Simulation summary

HSE06 ΔSCF on r2SCAN+rVV10 geometries predicts that a C atom (in C2H8NSi; bonded to 3 H and C) of the adsorbed product of the step O-SiH2(NEt2)* → O-SiH2(NHEt)* + CH2=CH2 (earlier: SiH2(NEt2)2 binds at O-H and loses NEt2 as HNEt2) on amorphous SiO2 with 4.1 OH groups/nm² (coverage 0.69 per nm²) (remark: not checked against measurements; one small patch, and a learned potential made the glass; the surface is metastable, as it has a lower form; the product may have lower forms) has a ΔE_B(C 1s) versus C bonded to 3 H and C in H2Si(NEt2)2 vapour of -0.06 eV.